Simulation summary

When CH<sub>10</sub>AlFN<sub>2</sub>O<sub>6</sub>P<sub>2</sub> (Cmcm) is calculated with r2SCAN and r2SCAN+rVV10, the static k value is 5.1.